First-principles data

According to HSEsol, the vacancy-nitrogen pair (V_C–N_C) in diamond (carbon) (charge-state-specific ground-state geometry) has a lowest eigenvalue of the elastic dipole tensor in charge state -1, with the Fermi level at the VBM (positive for lattice expansion) of -4.8 eV, an elastic dipole P_mid (intermediate eigenvalue, positive for outward expansion of the crystal), charge -1, EF = VBM of -4.8 eV and a maximum eigenvalue of the elastic dipole tensor Pij for q = -1 and EF = E_VBM (positive = expansive) of 8.1 eV.